PET-OMat-S (machine-learned potential) run on LaAu2ZnAl (I-4m2) finished: lowest zone-centre optic mode frequency (negative when imaginary) = 51.95 cm⁻¹